First-principles data

formula & space group & theory & remark & enthalpy of formation [eV/atom] \\
\hline
intermetallic Al$_4$ZnGa & P4/mmm, no. 123 & TM & - & 0.01 \\
Mg$_3$PI$_3$ & Pm, no. 6 & vdW-DF2 & - & -1.19 \\
Au2 K1 P1 Se4 & I222 & DFT-LDA & doubtful: it includes the strain energy of another functional's geometry & -0.24 \\
intermetallic AlSnCu & Ima2, no. 46 & optB86b-vdW & - & -0.03 \\
BAl$_6$Sb$_6$As & R3m, no. 160 & GGA-PBEsol & - & 0.00 \\
AgIn3As2Se2 & P-4m2 & rMS-RPBEl & - & -0.29 \\
Sr$_3$SeO$_6$ & R$\bar{3}$, no. 148 & GGA-PBEsol & - & -2.20 \\
intermetallic TaAg$_2$In & P4mm, no. 99 & r2SCAN meta-GGA & - & 0.13 \\